wurtzite-type ZnO(10-10), clean surface, reaction Zn(acnac)2* + 2 H* (on O) → Zn vacancy holding 2 H + Zn(acnac)2(g) (acnac = 4-iminopent-2-en-2-olate) at a top Zn atom (originally bonded to 3 O), 1.34 nm² supercell by RPBE//r2SCAN+rVV10 (remark: not checked against measurements; a state may be metastable; crowded by its periodic images) => energy change on desorption of the etch product 0.09 eV